DFT results

Sc2InN3 (Pmmm), neutral In vacancy, 24-atom cell, from the pure elements by LDA (remark: doubtful: it includes the strain energy of another functional's geometry) → E_form 5.13 eV
Ti4As3 (I-43d), neutral Ti interstitial, 28-atom cell, As-rich by HSE06 (remark: doubtful: it includes the strain energy of another functional's geometry) → E_form 4.57 eV